trigonal AuCu₂Sn₂ (space group P3m1, #156), 3 GPa | DFT (r2SCAN) | volume 18 Å³ per atom
monoclinic Al₂Cd₃Si₂Sr₂Zn (space group C2, #5) | SG4 | volume 22 Å³ per atom